r2SCAN+U run on Ba₇BiCu₄Ir₄O₂₄ in P1 (remark: the magnetic order is undecided) finished: maximum magnetic moment on an individual atom = 1.11 μ_B, magnetic polarization J = 0.00 T, min(E_non-FM) − E_FM = -8 meV per magnetic atom
DFT (r2SCAN) run on manganese aluminum in C2/m finished: B_0 = 96 GPa
DFT (r2SCAN) run on lithium dichromate in C2/c finished: B_0 = 36 GPa
r2SCAN+U run on BaSr₇Cu₄(NO₄)(AsO₄)₇ in Pm finished: ΔE_f = -2.02 eV per atom